At the PBEsol level, ZrTiSi4 [Amm2] (at p = 8 GPa) shows a cell length a of 3.562 Å, a lattice constant b of 3.542 Å, a lattice parameter c of 13.65 Å, a density of 4.847 g/cc, a ⟨dNN⟩ of 2.494 Å and a min. Zr–1NN distance of 2.623 Å.

At the MACE-MPA-0 (machine-learned potential) level, HfV5CN5 [P3m1] shows a C44 of 107.4 GPa, a ν_VRH of 0.317, a vL (polycrystal) of 7.585 km s⁻¹, a S-wave velocity of the polycrystalline material of 3.927 km s⁻¹ and a Debye characteristic temperature from elastic data of 615.8 K.

At the rev-vdW-DF2 level, MoReTe4 [C2/m] (+1.2% uniaxial strain along [010]) shows a largest Re–ligand distance in the first coordination shell of 3.049 Å and an average Poisson strain of -0.582 %.

According to r2SCAN+D3(BJ), InGa2Al2As5 [I-4m2] has a calculated band gap Eg of 1.12 eV.

According to PBEsol, Al3AsSb2 [P3m1] ((11-20) in-plane biaxial strain of -3%) (remark: doubtful: it includes the strain energy of another functional's geometry) has a strain energy of 4.577 meV/atom.

At the revPBE level, Mg2VO4 [Fd-3m] (spins alternating (001) planes) (remark: doubtful: the average over energy may be far from the value at the Fermi level itself, and can even change the other way) shows a DOS within ~0.4 eV of EF of 0.382 states/eV per atom.

According to PBE, InBN2 [P3m1] (at 6 GPa) has a cell length a of 3.034 Å, a lattice parameter c of 5.197 Å, a density of 6.157 g/cc, a ⟨dNN⟩ of 1.700 Å and an average distance from the B site to its 4 nearest neighbors of 1.736 Å.

At the PBE level, PbCaFeBiO6 [F-43m] (lattice fixed to that of PbCaFeNbO6) shows a DOS within ~0.2 eV of EF of 0.366 states/eV per atom, a spin polarization ratio near the Fermi energy of -80.46 % and a maximum local spin moment of 2.365 μB.